HSE06 run on triclinic PHF2 in P-1 finished: calculated lowest direct bandgap = 4.14 eV
r²SCAN run on CoCr5S8 in P2/m finished: calculated lowest direct bandgap = 0.29 eV
HSE06 run on monoclinic PI4Cl3 in P21/m finished: calculated lowest direct bandgap = 2.36 eV
HSE06 run on monoclinic Nd2O2(O2) in C2/m (remark: 4f levels left out) finished: calculated lowest direct bandgap = 5.42 eV
r2SCAN+rVV10 run on ThI3F in C2/m finished: calculated lowest direct bandgap = 2.55 eV
HSE06 run on tetragonal HfO2 in P4/nmm finished: calculated lowest direct bandgap = 4.66 eV [expt.: HfO2 (phase not stated): smallest direct gap 5.9 eV]
HSE06 run on rhombohedral TlO in R-3m finished: calculated lowest direct bandgap = 0.98 eV
r²SCAN run on triclinic Na6Cu9(PO4)8 in P-1 finished: calculated lowest direct bandgap = 1.38 eV
HSE06 run on Y2OS2 in P21/c finished: calculated lowest direct bandgap = 3.68 eV
r²SCAN run on orthorhombic VPSe3 in Cmc21 finished: calculated lowest direct bandgap = 1.53 eV
HSE06 run on tetragonal KH4F5 in I41/a finished: calculated lowest direct bandgap = 10.05 eV
HSE06 run on Li3FeF6 in C2/m finished: calculated lowest direct bandgap = 5.21 eV